Calculated properties

| crystal | symmetry | method | high-frequency dielectric constant | ε_ion | refractive index (RI) | double refraction | reflectance in the transparent region below the gap | optical polarizability [Å³ per formula unit] |
|---|---|---|---|---|---|---|---|---|
| scheelite-type LuVO4 | I41/a | r²SCAN | 4.84 | 11.1 | 2.20 | 0.115 | 0.141 | 9.10 |